rhombohedral CsGeI$_{3}$ (space group R3m, #160), -0.5% biaxial strain parallel to (11$\bar{2}$0)
functional: optB86b-vdW
average electron effective mass: 0.22 m_e

ScInN2 (space group R-3m)
functional: GGA-PBEsol
average electron effective mass: 0.69 m_e

monoclinic ZnCdMg$_{2}$O$_{4}$ (space group Pm, #6), sheared by +3.38% between the [001] and [010] axes
functional: AM05
average electron effective mass: 0.22 m_e

Zn2GeP2I2 (space group C2)
functional: GGA-PBE
average electron effective mass: 0.33 m_e

triclinic V$_{4}$BiLiO$_{12}$ (space group P$\bar{1}$, #2), pressure: 7.5 GPa
functional: LDA+U
remark: doubtful
average electron effective mass: 1.32 m_e

hexagonal ordered GaSe$_{0.5}$S$_{0.5}$ (space group P$\bar{6}$m2, #187), -1.6% uniaxial deformation along [1$\bar{1}$00]
functional: PBE+D3(BJ)
average electron effective mass: 0.16 m_e

orthorhombic ordered Hf$_{0.5}$Ti$_{0.5}$O$_{2}$ (space group Pmn2$_{1}$, #31), pressure: 4 GPa
functional: vdW-DF-C09
remark: doubtful
average electron effective mass: 1.52 m_e

trigonal GeSc$_{4}$Te$_{7}$ (space group P$\bar{3}$m1, #164)
functional: r2SCAN+rVV10
average electron effective mass: 0.66 m_e

rhombohedral AlInO$_{3}$ (space group R3m, #160)
functional: DFT-LDA
average electron effective mass: 0.17 m_e

orthorhombic ordered In$_{0.25}$Ga$_{0.75}$N (space group Amm2, #38)
functional: GGA-PBE
average electron effective mass: 0.09 m_e

monoclinic Al$_{2}$Cu$_{2}$Se$_{3}$Te (space group C2, #5), -0.8% uniaxial deformation along [100]
functional: GGA-PBE
average electron effective mass: 0.11 m_e

zinc-blende GaP, (110) in-plane biaxial strain of +2%, no out-of-plane cell relaxation
functional: PW91
average electron effective mass: 0.08 m_e
observed: GaP (F-43m): electron mass 0.25 m_e (n-type, cyclotron mass, B along [100], pulsed-field cyclotron resonance)

tetragonal SnZrBa$_{2}$O$_{6}$ (space group P4/mmm, #123)
functional: GGA-PBE
average electron effective mass: 0.30 m_e

rhombohedral Hf$_{8}$O$_{13}$ (space group R$\bar{3}$, #148)
functional: GGA-PBE
remark: doubtful
average electron effective mass: 0.72 m_e

trigonal ScInO$_{3}$ (space group P3m1, #156), +1.2% biaxial strain parallel to (11$\bar{2}$0)
functional: GGA-PBEsol
average electron effective mass: 0.34 m_e

tetragonal VOCl$_{3}$ (space group P4$_{2}$/mnm, #136), pressure: 1.5 GPa
functional: r2SCAN+rVV10
average electron effective mass: 1.44 m_e